Relaxed structures from a DFT study of the reaction RhCp(CO)2* + O* → RhCp(CO)* + CO2* on Rh(211) precovered with 7.9 O per nm²

They can include metastable forms and reference structures, such as a clean host or a free molecule. Learned potentials proposed many of the starting structures, and made any amorphous part.

A slab (O14Rh120), relaxed in rev-vdW-DF2 with the first 60 atoms held:
134
Lattice="13.4753 0 0 -2.6951 13.2031 0 0 0 25" pbc="T T F"
Rh 6.738 0 6
Rh -0.27 1.32 6
Rh 6.199 2.641 6
Rh -0.808 3.961 6
Rh 5.66 5.281 6
Rh -1.347 6.601 6
Rh 5.121 7.922 6
Rh -1.887 9.242 6
Rh 4.582 10.562 6
Rh -2.426 11.883 6
Rh 2.156 0.44 6.778
Rh 8.624 1.76 6.778
Rh 1.617 3.081 6.778
Rh 8.085 4.401 6.778
Rh 1.078 5.721 6.778
Rh 7.546 7.042 6.778
Rh 0.539 8.362 6.778
Rh 7.007 9.682 6.778
Rh 0 11.002 6.778
Rh 6.468 12.323 6.778
Rh 11.05 0.88 7.556
Rh 4.043 2.2 7.556
Rh 10.511 3.521 7.556
Rh 3.504 4.841 7.556
Rh 9.972 6.161 7.556
Rh 2.965 7.482 7.556
Rh 9.433 8.802 7.556
Rh 2.426 10.122 7.556
Rh 8.894 11.443 7.556
Rh 1.887 12.763 7.556
Rh 0 0 8.334
Rh 6.468 1.32 8.334
Rh -0.539 2.641 8.334
Rh 5.929 3.961 8.334
Rh -1.078 5.281 8.334
Rh 5.39 6.601 8.334
Rh -1.617 7.922 8.334
Rh 4.851 9.242 8.334
Rh -2.156 10.562 8.334
Rh 4.312 11.883 8.334
Rh 8.894 0.44 9.112
Rh 1.887 1.76 9.112
Rh 8.355 3.081 9.112
Rh 1.347 4.401 9.112
Rh 7.816 5.721 9.112
Rh 0.808 7.042 9.112
Rh 7.277 8.362 9.112
Rh 0.27 9.682 9.112
Rh 6.738 11.002 9.112
Rh -0.269 12.323 9.112
Rh 4.312 0.88 9.89
Rh 10.78 2.2 9.89
Rh 3.773 3.521 9.89
Rh 10.241 4.841 9.89
Rh 3.234 6.161 9.89
Rh 9.702 7.482 9.89
Rh 2.695 8.802 9.89
Rh 9.163 10.122 9.89
Rh 2.156 11.443 9.89
Rh 8.624 12.763 9.89
Rh 13.2 1.323 10.622
Rh 6.175 2.634 10.645
Rh 12.656 3.958 10.644
Rh 5.647 5.281 10.644
Rh 12.118 6.595 10.643
Rh 11.575 9.244 10.618
Rh 11.043 11.882 10.619
Rh 5.111 7.926 10.661
Rh 4.568 10.557 10.658
Rh 4.027 13.196 10.667
Rh 2.141 0.434 11.399
Rh 8.599 1.76 11.39
Rh 1.611 3.085 11.416
Rh 8.067 4.39 11.421
Rh 1.071 5.722 11.361
Rh 7.536 7.044 11.392
Rh 0.516 8.359 11.422
Rh 6.994 9.678 11.428
Rh -0.012 10.995 11.401
Rh 6.449 12.31 11.408
Rh 11.006 0.871 12.182
Rh 4.035 2.2 12.198
Rh 10.508 3.539 12.177
Rh 3.496 4.836 12.226
Rh 9.98 6.168 12.204
Rh 2.951 7.465 12.205
Rh 9.42 8.794 12.207
Rh 2.423 10.12 12.197
Rh 8.884 11.432 12.17
Rh 1.869 12.756 12.211
Rh 11.833 7.964 12.94
Rh 6.384 1.327 13.026
Rh 12.918 2.613 12.973
Rh 5.921 3.941 12.972
Rh 12.371 5.256 13.044
Rh 5.344 6.584 13.004
Rh 11.312 10.572 12.992
Rh 4.245 11.85 13.026
Rh 10.777 13.196 12.976
Rh 4.783 9.227 13.056
Rh 1.77 1.741 13.705
Rh 1.325 4.388 13.734
Rh 7.844 5.688 13.708
Rh 0.774 7.024 13.711
Rh 0.179 9.657 13.734
Rh -0.365 12.304 13.66
Rh 8.939 0.472 13.846
Rh 8.338 3.142 13.798
Rh 7.333 8.325 13.967
Rh 6.813 11.02 14.06
Rh 10.908 2.167 14.469
Rh 9.351 10.191 14.528
Rh 8.759 12.879 14.47
O 7.468 1.586 14.631
Rh 3.772 3.475 14.625
Rh 3.34 6.172 14.639
O 6.466 6.66 14.638
Rh 2.584 8.762 14.59
Rh 2.085 11.426 14.645
O 5.306 12.136 14.642
Rh 4.256 0.835 14.663
Rh 10.27 4.858 14.654
O 0.013 5.49 14.687
Rh 9.951 7.504 14.669
O 5.823 9.425 14.681
O 2.817 1.944 15.364
O 1.18 9.897 15.43
O 9.621 3.216 15.457
O 4.536 4.907 15.48
O 8.671 8.619 15.514
O 10.99 6.287 15.625
O 8.173 11.43 15.571
O 2.733 12.915 15.573
O 3.312 7.607 15.868
